Simulation summary

Q: What does PET-OMAD-S (machine-learned potential) give for BeAg2SnSe4 in I-42m?
A: The atomic volume is 24 Å³ per atom.

Q: What does SevenNet-l3i5 (machine-learned potential) give for cesium palladium hydride (Cs2PdH4) in No. 139?
A: The atomic volume is 27 Å³ per atom.

Q: What does PBEsol give for SrZnGa2 in Cmcm?
A: The atomic volume is 21 Å³ per atom.

Task: estimate the HSE06 result for Cd5 O1 S4 in No. 119.
Answer: atomic volume 23 Å³ per atom